DFT results

- formation of SiI2* and I* from SiI3* on the Co/Si-terminated CoSi(100) slab with O preadsorbed at an areal density of 7.7 nm⁻², 1.17 nm² cell: optB88-vdW//rev-vdW-DF2 (remark: the same calculation in rev-vdW-DF2 missed its lab check on clean surfaces' barriers; the surface itself rearranges; the layer rearranges into a lower form than its reference; the layer has a lower arrangement that the search missed; the saddle has no imaginary mode on a rigid slab; counts from the reactant's rearranged layer) E_TS − E_IS, with the adsorbed reactant as initial state 0.44 eV
- reaction Rh(EtCp)(cod)* → Rh(cod)* + (EtCp)* on Rh(211) precovered with 7.3 CO per nm², 1.78 nm² cell, cod: 1,5-cyclooctadiene: r2SCAN+rVV10//rev-vdW-DF2 (remark: the same calculation in rev-vdW-DF2 missed its lab check on clean surfaces' barriers; the slab's lower magnetic state isn't used) E_TS − E_IS, with the adsorbed reactant as initial state 0.75 eV, transition-state energy referenced to the vapor-phase reactant -1.99 eV
- reaction Rh(CH2CHCH2)(CO)2* → Rh(CH2CHCH2)(CO)* + CO* on Si-terminated MnP-type RhSi(011) (axes b < a < c) precovered with 7.6 Cl per nm², 1.58 nm² cell: rev-vdW-DF2 (remark: this method missed its lab check on clean surfaces' barriers; the layer rearranges into a higher form than its reference, and a lower one may exist) E_TS − E_IS, with the adsorbed reactant as initial state 0.22 eV, transition-state energy referenced to the vapor-phase reactant -1.02 eV
- reaction Al(N(CH3)2)3* → Al(N(CH3)2)2* + N(CH3)2* on Al/Ni-terminated NiAl(110) precovered with 12.2 Al per nm², 1.64 nm² cell: rev-vdW-DF2 (remark: this method missed its lab check on clean surfaces' barriers) E_TS − E_IS, with the adsorbed reactant as initial state 0.60 eV, transition-state energy referenced to the vapor-phase reactant -1.81 eV, E_TS(covered) − E_TS(clean), both relative to the gas phase 0.07 eV